rhombohedral CuAlSe₂ (space group R3m) | GGA-PBEsol | energy relative to the I-42d order 83.84 meV/atom
orthorhombic NiGaSe₂ (space group Pmm2) | MACE-MPA-0 (machine-learned potential) (remark: doubtful: it relaxed to a cell whose proportions differ from the given one's by over 8%) | energy relative to the I-42d order 14.88 meV/atom
orthorhombic AgAlSe₂ (space group Amm2) | AM05 (remark: doubtful: it includes the strain energy of another functional's geometry) | energy relative to the I-42d order 148.1 meV/atom
orthorhombic In₂SnSe (space group Pmm2) | HSE (remark: doubtful: it includes the strain energy of another functional's geometry) | energy relative to the I-42d order 30.50 meV/atom